First-principles data

[HISS] KTlO2 (space group R-3m), (11-20) surface, 3.4 Å film: ionization potential = 5.78 eV
[r2SCAN meta-GGA] Ca₃Ni₄Cu₄ (space group I4̄2m, no. 121): cell parameter a = 7.201 angstrom, cell length c = 7.193 angstrom
[DFT (PBEsol)] NdSF (space group P4/nmm): cell parameter a = 3.891 angstrom, cell length c = 6.802 angstrom, calculated density = 6.297 g/cm3, average nearest-neighbor distance = 2.610 angstrom, min. internuclear distance = 2.498 angstrom [experiment: a = 3.93 Å (PbFCl type, X-ray powder diffraction), density = 6.23 g/cm³ (tetragonal PbFCl type, X-ray density)]
[DFT (PBEsol)] Sr₃Ga₂P₄ (space group C2/c, no. 15), indium incorporated on the gallium sublattice, 1 in 8: energy of substitution = 0.42 eV
[optB88-vdW] ordered Bi₂Mo₀.₅W₀.₅O₆ (space group C2, no. 5) (remark: doubtful: it includes the strain energy of another functional's geometry): enthalpy of formation = -1.93 eV atom⁻¹
[r2SCAN meta-GGA] CeCr2CSi2 (space group P4/mmm), neutral C interstitial, 24-atom cell (remark: doubtful: the cells may be in different spin or electronic states, so their differences needn't come from the stated change): electronic DOS in a window of about ±0.4 eV centered on the Fermi energy = 0.802 states/eV per atom
[r2SCAN meta-GGA] cubic BaSnO3 (space group Pm-3m), Cs substituting for Ba, 1 in 8: cell parameter a = 4.142 angstrom, ⟨dNN⟩ (dopant site, 12-fold coordination) = 3.025 angstrom, relative change in mean atomic volume = 0.813 %
[r2SCAN+rVV10] MgPbS₂ (space group C2/m, no. 12), (100) face, 14.0 Å film (remark: doubtful: it includes the strain energy of another functional's geometry): surface energy per unit area = 0.35 J/m^2
[AM05] CsCl-type PdIn, ruthenium incorporated on the palladium sublattice, 1 in 16: electronic DOS in a window of about ±0.4 eV centered on the Fermi energy = 0.349 states/eV per atom
[HSE06 hybrid DFT] KMnTe2 (space group I-4m2), (100) surface, 4.3 Å film: total magnetic moment per atom = 1.00 Bohr magnetons per atom
[DFT (PBEsol)] Mg5CuNi2O8 (space group P4/mmm), neutral O vacancy (next to 2 Cu and 4 Mg), 32-atom cell, from the pure elements (remark: doubtful): E_form = 4.30 eV
[r2SCAN meta-GGA] La₄NS₃Cl₃ (space group P6₃mc, no. 186): cell parameter a = 9.455 angstrom, cell length c = 7.031 angstrom